First-principles data

[HSE06-D3(BJ)//r2SCAN+rVV10] α-cristobalite SiO2(101) with 4.9 single silanols per nm², reaction B-O-H* + GaMe3 → B-O-GaMe2* + CH4 (next cycle's ligand exchange; following O-H* + BCl3 → O-BCl2* + HCl and then O-BCl2* + H2O → O-BCl(OH)* + HCl and then O-BCl(OH)* + H2O → O-B(OH)2* + HCl; the grafted B is bonded to one O of the surface), 1.63 nm² cell (remark: not checked against measurements): adsorption energy before reaction (negative if bound) = -0.84 eV, reaction energy (from the separated reactants to the separated products) = -1.13 eV, reaction energy (from the separated reactants to the separated products, at the best site found) = -1.67 eV, reaction energy (from the separated reactants to the adsorbed products, before desorption) = -1.30 eV, desorption energy of the gaseous product = 0.18 eV
[harmonic transition-state theory on rev-vdW-DF2] the reaction Ru(CH2CHCHCH2)(CO)3* → Ru(CH2CHCHCH)(CO)3* + H* on Ru(0001) precovered with 10.1 O per nm², 1.59 nm² cell (remark: this method missed its lab check on clean surfaces' barriers; may be too fast, as any rise to the separated fragments isn't counted): log10 of the reaction probability per collision from the gas (300 °C, if the layer doesn't block it) = -1.8
[r²SCAN] V_Ga + 3 H near the Al2SiO5/GaN(0001) interface, 3.5 Å deep in GaN, interface 1, Ga-face (0001) GaN/Al2SiO5 (remark: one site in one model; includes a wider rearrangement of the stack; not checked against measurements): binding energy (positive if bound) relative to 3 free H atoms (charge +1 before and after) = 12.73 eV
[r2SCAN+rVV10] clean Mo(110) surface, band of the antisymmetric deformation of CH3 bonded to N (the higher in wavenumber of 2 such; 2 modes per cell) at the reacting site before the step NMe2* → MeN=CH2* + H* (earlier: NMe2 is adsorbed alone), slab model with a cell area of 1.1 nm² (remark: such values missed their lab check in r2SCAN+rVV10): harmonic wavenumber (intensity-weighted mean) = 1477 cm-1, harmonic wavenumber with D in place of H = 1069 cm-1
[ωB97X-D3(BJ)] homogeneous gas-phase protolytic reaction between TaCl5 and HBr producing TaBrCl4 and HCl: reaction entropy at 298 K and 1 bar = 7.2 J/(mol K), zero-point contribution to the reaction enthalpy = 0.6 kJ/mol
[r2SCAN ΔSCF on r2SCAN+rVV10 geometries] clean Ir(111) surface, O atom (bonded to 3 Ir of the surface; one of 2 alike) of the adsorbed product of the step O2 → O* + O* (O2 dissociates at its O-O bond), at a coverage of 0.98/nm² (remark: not checked against measurements; the product may have lower forms): core-level O 1s binding-energy shift (relative to O bonded to 2 H in gaseous H2O, after adding the adsorbate-free surface's work function) = -4.26 eV, initial-state part of the O 1s shift (relative to O bonded to 2 H in gaseous H2O, after adding the adsorbate-free surface's work function) = 2.38 eV, final-state (screening) part of the O 1s shift (relative to O bonded to 2 H in gaseous H2O, after adding the adsorbate-free surface's work function) = -6.64 eV
[RPBE//rev-vdW-DF2] reaction H2* + Cl* → HCl* + H* on Si-terminated CoSi2(111) precovered with 9.9 Cl per nm², periodic surface cell of 1.12 square nanometres (remark: the surface itself rearranges; the layer rearranges into a lower form than its reference; the layer has a lower arrangement that the search missed; the barrier may be too high, as the path starts above the reactants' lowest state; may include a further rebuilding of the surface): activation barrier from the separately adsorbed reactants = 2.46 eV, reverse activation barrier from the separately adsorbed products = 2.97 eV
[HSE06 on r2SCAN geometries] non-crystalline In-Ga oxide of metal composition In:Ga = 1:5, Ga atom (bonded to 6 O; 3.62 Å from the defect) at an O vacancy (charge +2; the missing O was bonded to 3 Ga; nearest metals Ga at 1.9 Å, Ga at 1.9 Å, Ga at 2.0 Å, Ga at 3.5 Å and Ga at 3.6 Å) (remark: such values missed their lab check; a learned potential made the glass): quadrupole coupling C_Q of ⁷¹Ga = -21.8 MHz
[RPBE ΔSCF on r2SCAN+rVV10 geometries] clean C54-TiSi2(001) slab, surface Ti atom (bonded to H and 8 Si; level with the adsorbate-free surface's top heavy atom) beside intact adsorbed SiH3(NiPr2), at a coverage of 0.64/nm² (remark: its lab check passed, but had no case like this; the thin slab distorts; the surface is metastable, as it has a lower form; its calibration, in a metal, may not carry over; a bond of the surface opens): core-level Ti 2p3/2 binding energy (from the Fermi level, calibrated to one measured line) = 453.81 eV
[PBEsol on r2SCAN geometries] an extra La atom in amorphous TiB2, relaxed from the largest voids, mean over sites (remark: the same calculation in r2SCAN missed its lab check; a learned potential made the glass; other atoms move most in some hops; single hops understate the barrier to diffusion): barrier of the easiest single hop = 3.22 eV, solution energy at the easiest hop's saddle (against bulk La) = 3.98 eV
[transition-state theory on rev-vdW-DF2//r2SCAN+rVV10] Si(111), with one OH on each top Si atom, reaction O-H* + InMe3 → O-InMe2* + CH4 (first ligand exchange), computational cell spanning 1.15 nm^2 (remark: r2SCAN+rVV10 missed its lab check on barriers): log10 of the rate of crossing the barrier in s⁻¹ (from the gas at 1 Torr, per free site, 100 °C) = 1.4, log10 of the rate of crossing the barrier in s⁻¹ (from the gas at 1 Torr, per free site, 200 °C) = 0.9, log10 of the rate of crossing the barrier in s⁻¹ (from the gas at 1 Torr, per free site, 300 °C) = 0.6, log10 of the rate of crossing the barrier in s⁻¹ (from the gas at 1 Torr, per free site, 400 °C) = 0.4, log10 of the rate constant of crossing the barrier in s⁻¹ (from the adsorbed state, 100 °C) = 5.9, log10 of the rate constant of crossing the barrier in s⁻¹ (from the adsorbed state, 200 °C) = 7.3
[RPBE//rev-vdW-DF2] H loss from AlH(CH3)2* to give Al(CH3)2* and H* on the Al-terminated (110) facet of Al3Ta already carrying 7.2 Br adatoms per nm², periodic surface cell of 1.4 square nanometres (remark: the surface itself rearranges; the layer rearranges into a lower form than its reference; the layer has a lower arrangement that the search missed; the barrier may be too high, as the path starts above the reactants' lowest state; the saddle has no imaginary mode on a rigid slab; counts from the reactant's rearranged layer; the top may be too high, as its layer is in a higher form than the reactant's; may include a further rebuilding of the surface): activation barrier from the adsorbed reactant = 1.53 eV
[PBEsol on HSE06 geometries] wurtzite AlN, Y on the Al site next to Zr on the Al site (Y_Al–Zr_Al), charge -1, spin 1, about Cs symmetry, nucleus: Al with 4 N at 1.80 to 1.92 Å, 3.23 Å from the atom with the most spin, mean of 2 alike (remark: sensitive to the k-mesh; the isotropic part lacks core polarization): isotropic ²⁷Al hyperfine coupling a = 9.27 MHz, axial ²⁷Al hyperfine coupling b (A∥ = a + 2b) = 0.53 MHz
[HSE06 on r2SCAN+rVV10 geometries] a CuInP2S6-type monolayer of AgSbP2Se6, relaxed from a polar start, dipole pointing down (remark: not checked against measurements; it has no polar well): electrostatic potential step (vacuum above minus below) = -0.002 V
[r²SCAN] amorphous In-Zn oxide (In:Zn = 1:5), Zn atom (bonded to 4 O; 2.98 Å from the defect) at an O vacancy with one H 3.5 Å away (charge -1; as H on metal; the missing O was bonded to 1 In and 3 Zn; the metals nearest to the vacant site are In at 1.6 Å, Zn at 1.9 Å, Zn at 2.6 Å, Zn at 2.6 Å and Zn at 3.0 Å) (remark: not checked against measurements; a learned potential made the glass; metals trap two of the electrons, and in HSE06 such forms are almost never as stable as charge +1; includes a lasting rearrangement of the glass; without the cell's charged background, about 0.2 eV higher per unit of positive charge; with the core hole its sign may differ): initial-state Zn 1s binding-energy shift (relative to its element's mean in the defect-free film) = 0.47 eV, initial-state Zn 1s binding-energy shift (relative to the same atom without the defect) = 0.08 eV
[LC-ωPBE-D3(BJ)/SMD//B3LYP-D4] In–As bond scission in In(OH)2(H2O)-AsH2, a molecular model of InAs, via acidic hydrolysis with H3O⁺ in water, cluster-continuum, 1 added explicit waters, etchant at 1 M, hydrolysis path (remark: this method missed its lab check; the metal has fewer neighbors than in many solids, so may react far more easily than its film; the metal may hold too few waters; with so few waters the barrier may be far off; ωB97M-V's barriers on metals are below measured ones): Gibbs energy barrier at 25 °C (largest rise from the reactants or any minimum reached first) = 96.0 kJ/mol, log10 of the Eyring rate per bond in s⁻¹ (25 °C, 1 mol/L of etchant) = -4.0